Calculated properties

Compound & Space group & System & Method & Formation energy [eV] \\
\hline
Mg$_2$Cu & Fddd & neutral magnesium-site vacancy (VMg) (site 1 of 2), 36-atom cell, Cu-rich & PBEsol & 1.24 \\